DFT results

N_O defect in amorphous InGaZnO$_{4}$ with a low mass density of 5.53 g cm⁻³, site-averaged | HSE06 (remark: a learned potential made the glass; not checked against measurements, and a related check on crystals missed; a single hole may be bound too weakly) | (0/1+) thermodynamic transition level below the conduction band edge 0.84 eV | (1-/0) thermodynamic transition level below the conduction band edge 0.90 eV | (0/1+) thermodynamic transition level above the valence band edge 1.66 eV | (1-/0) thermodynamic transition level above the valence band edge 1.60 eV